Si–Si bond oxidation by HO2⁻ in water at a SiH(OH)-Si edge site of the H-capped Si10 cage cluster modeling Si(100), extra explicit H2O: 3, etchant: 1 mol/L, reaction type: multistep oxidation; r2SCAN-D4/SMD//B3LYP-D4 (remark: this method missed its lab check); Gibbs energy barrier at 25 °C (largest rise from the reactants or any minimum reached first): 39.4 kJ/mol; log10 of the Eyring rate per bond in s⁻¹ (25 °C, 1 mol/L of etchant): 5.9
wet-etch step in which aqueous H2O2 breaks the Ge-O bond of the GeO2 cluster model GeCl3-OGeH3 while keeping its own O-O bond, with 3 extra explicit water molecules and 1 M etchant, via an associative route; ωB97M-V/C-PCM//B3LYP-D4 (remark: this method missed its lab check); Gibbs energy barrier at 25 °C (largest rise from the reactants or any minimum reached first): 60.5 kJ/mol; log10 of the Eyring rate per bond in s⁻¹ (25 °C, 1 mol/L of etchant): 2.2
hydrolytic Si–N scission mediated by aqueous H3PO4 in a SiF3-NHSiH3 cluster representing silicon nitride, with 3 extra explicit water molecules and 1 M etchant, via an associative route; PBE0-D3(BJ)/SMD//B3LYP-D4 (remark: this method missed its lab check; ωB97M-V's Si-N barriers are far below those from measured etch rates); Gibbs energy barrier at 25 °C (largest rise from the reactants or any minimum reached first): 40.5 kJ/mol; log10 of the Eyring rate per bond in s⁻¹ (25 °C, 1 mol/L of etchant): 5.7
hydrolysis of the Si–N bond in the silicon nitride cluster model Si(NH2)2F-NHSiH3 by water in aqueous solution, microsolvated by 6 additional waters, in pure water, associative channel, not the lowest located; LC-ωPBE-D3(BJ)/SMD//B3LYP-D4 (remark: this method missed its lab check; ωB97M-V's Si-N barriers are far below those from measured etch rates); Gibbs energy barrier at 25 °C (largest rise from the reactants or any minimum reached first): 61.2 kJ/mol
Ge-H cleavage reaction between the HF2⁻ anion and SiGe in aqueous media (cluster model: Ge(GeH3)2(SiH3)-H), extra explicit H2O: 3, etchant: 1 mol/L, pathway: direct, no adduct; PBE0-D3(BJ)/SMD//B3LYP-D4 (remark: this method missed its lab check; ωB97M-V's barriers for Ge and SiGe are far above those from measured etch rates); Gibbs energy barrier at 25 °C (largest rise from the reactants or any minimum reached first): 136.4 kJ/mol; log10 of the Eyring rate per bond in s⁻¹ (25 °C, 1 mol/L of etchant): -11.1
aqueous cleavage of the Si-O bond of SiH(OH)2-OSiH3 (a cluster model of hydrogen silsesquioxane) by acid hydrolysis with H3O⁺, with 3 extra explicit water molecules and 1 M etchant, via an associative route; ωB97M-V/SMD//B3LYP-D4 (remark: this method missed its lab check; probably too high, as the hydronium must stay beside the bond); Gibbs energy barrier at 25 °C (largest rise from the reactants or any minimum reached first): 84.0 kJ/mol; log10 of the Eyring rate per bond in s⁻¹ (25 °C, 1 mol/L of etchant): -1.9; log10 of the second-order Eyring rate constant per bond in L mol⁻¹ s⁻¹ (25 °C, dilute limit): -1.9
Al–O bond cleavage in Al(OH)2(H2O)-OAl(OH)2(H2O) (a cluster model of Al2O3) by H3PO4 in aqueous solution, +3 explicit H₂O, c(etchant) = 1 mol/L, metal first coordinates the entering group, alternative to the most favorable path found; PBE0-D3(BJ)/SMD//B3LYP-D4 (remark: this method missed its lab check; the metal has fewer neighbors than in many solids, so may react far more easily than its film; the metal may hold too few waters; ωB97M-V's barriers on metals are below measured ones; forms with a further bridge, which can be much lower, were left out); Gibbs energy barrier at 25 °C (largest rise from the reactants or any minimum reached first): 46.3 kJ/mol
F⁻-induced scission of the Ge-H bond of Ge(GeH3)2(OH)-H (a Ge model cluster) in water, 3 further explicit waters, etchant at 1 mol/L, a second alternative to the lowest path found, direct path with no adduct; ωB97M-V/C-PCM//B3LYP-D4 (remark: this method missed its lab check; ωB97M-V's barriers for Ge and SiGe are far above those from measured etch rates); Gibbs energy barrier at 25 °C (largest rise from the reactants or any minimum reached first): 142.5 kJ/mol
breaking of the silicon-silicon bond in SiH(OH)2-SiH3 (a molecular model of silicon) by liquid water, microsolvated by 3 additional waters, in pure water, associative channel, not the lowest located; ωB97M-V/SMD//B3LYP-D4 (remark: this method missed its lab check); Gibbs energy barrier at 25 °C (largest rise from the reactants or any minimum reached first): 98.2 kJ/mol
the aqueous cleavage of the Ge-Si bond of Ge(SiH3)(OH)2-SiH3 (a cluster model of SiGe) by HO2⁻ (keeping its O-O bond), 3 further explicit waters, etchant at 1 mol/L, an alternative to the lowest path found, associative path; PBE0-D3(BJ)/SMD//B3LYP-D4 (remark: this method missed its lab check; rough, as a constrained structure stands in for a saddle; ωB97M-V's barriers for Ge and SiGe are far above those from measured etch rates); Gibbs energy barrier at 25 °C (largest rise from the reactants or any minimum reached first): 83.5 kJ/mol
the aqueous cleavage of the Si-O bond of Si(OH)2F-OSi(OH)3 (a cluster model of SiO2) by HF with HCl, 3 further explicit waters, etchant at 1 mol/L, its parts already together, associative path; LC-ωPBE-D3(BJ)/SMD//B3LYP-D4 (remark: this method missed its lab check); Gibbs energy barrier at 25 °C (largest rise from the reactants or any minimum reached first): 41.3 kJ/mol; log10 of the Eyring rate per bond in s⁻¹ (25 °C, 1 mol/L of preassociated etchant): 5.6
breaking of the silicon-silicon bond in Si(OH)3-SiH3 (a molecular model of silicon) by liquid water, 2 additional explicit water molecules, pure water, associative mechanism; PBE0-D3(BJ)/SMD//B3LYP-D4 (remark: this method missed its lab check); Gibbs energy barrier at 25 °C (largest rise from the reactants or any minimum reached first): 94.1 kJ/mol; log10 of the Eyring rate per bond in s⁻¹ (25 °C, in pure water): -3.7
hydrolytic cleavage of Si–H by liquid water in the SiH(GeH3)F–H cluster representing SiGe, 3 additional explicit water molecules, pure water, associative mechanism; ωB97M-V/SMD//B3LYP-D4 (remark: this method missed its lab check); Gibbs energy barrier at 25 °C (largest rise from the reactants or any minimum reached first): 76.1 kJ/mol; log10 of the Eyring rate per bond in s⁻¹ (25 °C, in pure water): -0.5
aqueous cleavage of the Si-Cl bond of Si(OSiH3)3-Cl (a cluster model of SiO2 with leftover Cl) by water (helped by HF), with 3 extra explicit water molecules and 1 M etchant, via an associative route; PBE0-D3(BJ)/SMD//B3LYP-D4 (remark: this method missed its lab check); Gibbs energy barrier at 25 °C (largest rise from the reactants or any minimum reached first): 62.6 kJ/mol; log10 of the Eyring rate per bond in s⁻¹ (25 °C, 1 mol/L of etchant): 1.8
cleavage of the Y–O bond by aqueous OH⁻ in the Y(OH)F(H2O)-OY(OH)2(H2O) cluster model of Y2O3, hydrolysis reaction, 3 additional explicit waters, etchant concentration 1 mol/L; ωB97M-V/C-PCM//B3LYP-D4 (remark: this method missed its lab check; the metal has fewer neighbors than in many solids, so may react far more easily than its film; the metal may hold too few waters; ωB97M-V's barriers on metals are below measured ones; forms with a further bridge, which can be much lower, were left out); Gibbs energy barrier at 25 °C (largest rise from the reactants or any minimum reached first): 60.1 kJ/mol; log10 of the Eyring rate per bond in s⁻¹ (25 °C, 1 mol/L of etchant): 2.3
aqueous cleavage of the Si-N bond of SiF3-NHSiH3 (a cluster model of silicon nitride) by NH2OH (by its O), with 3 extra explicit water molecules and 1 M etchant, via an associative route; PBE0-D3(BJ)/SMD//B3LYP-D4 (remark: this method missed its lab check; another path, with a much lower barrier, may be taken instead; ωB97M-V's Si-N barriers are far below those from measured etch rates); Gibbs energy barrier at 25 °C (largest rise from the reactants or any minimum reached first): 42.2 kJ/mol; log10 of the Eyring rate per bond in s⁻¹ (25 °C, 1 mol/L of etchant): 5.4
aqueous cleavage of the Si-O bond of Si(C(CH3)3)(OH)2-OSiH3 (a cluster model of a low-k film or a silane's monolayer) by OH⁻, with 3 extra explicit water molecules and 1 M etchant, via an associative route; PBE0-D3(BJ)/SMD//B3LYP-D4 (remark: this method missed its lab check); Gibbs energy barrier at 25 °C (largest rise from the reactants or any minimum reached first): 81.7 kJ/mol; log10 of the Eyring rate per bond in s⁻¹ (25 °C, 1 mol/L of etchant): -1.5
aqueous cleavage of the Si-H bond of Si-H at a corner of a ten-atom cage cut from silicon and capped with H, as on a (111) face (a cluster model of silicon) by F⁻, with 3 extra explicit water molecules and 1 M etchant, via an associative route; ωB97M-V/C-PCM//B3LYP-D4 (remark: this method missed its lab check); Gibbs energy barrier at 25 °C (largest rise from the reactants or any minimum reached first): 141.2 kJ/mol; log10 of the Eyring rate per bond in s⁻¹ (25 °C, 1 mol/L of etchant): -11.9
aqueous cleavage of the Si-O bond of Si(OH)-O at a corner of the prism Si6O9, on the edge between its two triangles, whose other corners bear H (a cluster model of SiO2) by HF with H3O⁺, 3 further explicit waters, etchant at 1 mol/L, its parts already together, a second alternative to the lowest path found, associative path; PBE0-D3(BJ)/SMD//B3LYP-D4 (remark: this method missed its lab check); Gibbs energy barrier at 25 °C (largest rise from the reactants or any minimum reached first): 78.6 kJ/mol
HF2⁻ attack on SiH(SiH3)2-H (a cluster representing silicon) with Si–H cleavage in water, with 3 extra explicit water molecules and 1 M etchant, via an associative route; r2SCAN-D4/SMD//B3LYP-D4 (remark: this method missed its lab check); Gibbs energy barrier at 25 °C (largest rise from the reactants or any minimum reached first): 67.4 kJ/mol; log10 of the Eyring rate per bond in s⁻¹ (25 °C, 1 mol/L of etchant): 1.0
aqueous cleavage of the Hf-N bond of Hf(NH2)3-NHHf(NH2)3 (a cluster model of a nitrogen-rich nitride of Hf) by HF, 3 extra explicit H2O, [etchant] = 1 M, incoming ligand coordinates to the metal first; ωB97M-V/SMD//B3LYP-D4 (remark: this method missed its lab check; the metal has fewer neighbors than in many solids, so may react far more easily than its film; the metal may hold too few waters; ωB97M-V's barriers on metals are below measured ones; forms with a further bridge, which can be much lower, were left out); Gibbs energy barrier at 25 °C (largest rise from the reactants or any minimum reached first, even off the path): 48.2 kJ/mol; log10 of the Eyring rate per bond in s⁻¹ (25 °C, 1 mol/L of etchant): 4.3
the aqueous cleavage of the Si-O bond of Si(OH)2F-OSiH3 (a cluster model of SiO2) by water, 3 further explicit waters, in pure water, associative path; LC-ωPBE-D3(BJ)/SMD//B3LYP-D4 (remark: this method missed its lab check); Gibbs energy barrier at 25 °C (largest rise from the reactants or any minimum reached first): 54.8 kJ/mol; log10 of the Eyring rate per bond in s⁻¹ (25 °C, in pure water): 3.2
the aqueous cleavage of the Si-O bond of Si(OH)3-OSO2OH (a cluster model of SiO2 in sulfuric acid) by H3PO4, 3 further explicit waters, etchant at 1 mol/L, an alternative to the lowest path found, associative path; r2SCAN-D4/SMD//B3LYP-D4 (remark: this method missed its lab check); Gibbs energy barrier at 25 °C (largest rise from the reactants or any minimum reached first): 43.4 kJ/mol
breaking of the germanium–germanium bond in GeH2(GeH3)-GeH3 (a molecular model of germanium) by the OH⁻ anion with the N(CH3)4⁺ cation in water, 1 M pre-complexed etchant, +3 explicit H2O, direct reaction, no adduct formed; ωB97M-V/C-PCM//B3LYP-D4 (remark: this method missed its lab check; ωB97M-V's barriers for Ge and SiGe are far above those from measured etch rates); Gibbs energy barrier at 25 °C (largest rise from the reactants or any minimum reached first): 94.0 kJ/mol; log10 of the Eyring rate per bond in s⁻¹ (25 °C, 1 mol/L of preassociated etchant): -3.7